First-principles data

## monoclinic Gd$_3$BiO$_3$ (C2/m)
r2SCAN meta-GGA results
density: 8.81 g/cm3
formation energy ΔE$_{cp}$ relative to the most competing phases: 8 meV/atom
cohesive energy per atom: 6.23 eV per atom